Calculated properties

formula; space group; system; theory; longest distance from Mo to its first shell of neighbours [Å]; strain normal to the (001) plane [%]
WMo₃N₄; C2/m, #12; +0.75% biaxial strain in the (001) plane; DFT-PBE; 2.202; -0.493